Simulation summary

At the r2SCAN+SOC level, a tin atom occupying a gallium lattice site (Sn(Ga)) in rhombohedral Ca₂Mg₃Ga (space group R3̄m, No. 166) (1 in 4) shows a substitutional energy of -0.53 eV.

At the LDA level, the (100) surface of tetragonal Hf₂CoGe₂ (space group P4/mbm, No. 127) (12.4 Å film) shows a WF of 4.04 eV.